| Formula | Case | Theory | Remark | r$_{min}$(Al–O) measured from the solute [Å] | net atomic charge of the Al solute (Bader) [e] | Voronoi atomic volume of segregated Al [Å³] |
|---|---|---|---|---|---|---|
| Al segregant at the O-terminated Rh(111)/SiO$_{2}$(0001) coincidence interface (SiO$_{2}$ as α-quartz) | most stable site, one solute atom per 0.81 nm², matched at 13:4 surface cells, rotated by 13.9°, SiO2 strained by -1.5% and -1.5% | r2SCAN meta-GGA | an idealized interface, with no sites tried inside the SiO2; a lower, rearranged form isn't counted | 1.75 | 2.54 | 9.7 |